amorphous Al0.57Hf0.43O1.59N0.084 was studied in r2SCAN (remark: a learned potential made the glass), where its DC dielectric constant equals 13.793.
Within r2SCAN, amorphous 29Nb2O5–55.1TiO2–15.9La2O3 (mol%) (remark: a learned potential made the glass) is found to have a DC dielectric constant of 25.015.
Within r2SCAN, amorphous 67.5ZnO–16.6Ga2O3–7.9Al2O3–7.9In2O3 (mol%) (remark: a learned potential made the glass) is found to have a DC dielectric constant of 12.415.
Within r2SCAN, amorphous Al0.41Sr0.23Lu0.19Hf0.17O0.813N0.438 (remark: a learned potential made the glass) is found to have a DC dielectric constant of 13.283.
Within r2SCAN, amorphous Hf79Al15La6 oxide (remark: a learned potential made the glass) is found to have a DC dielectric constant of 18.448.
amorphous Si0.5La0.31Zr0.19O0.942N0.602 was studied in r2SCAN (remark: a learned potential made the glass), where its DC dielectric constant equals 15.505.
Within r2SCAN, amorphous 61.3TiO2–31.2SiO2–7.5Ta2O5 (mol%) (remark: a learned potential made the glass) is found to have a DC dielectric constant of 14.981.
amorphous Si53N26H13O8 (2.185 g/cc) was studied in r2SCAN (remark: a learned potential made the glass), where its DC dielectric constant equals 10.267.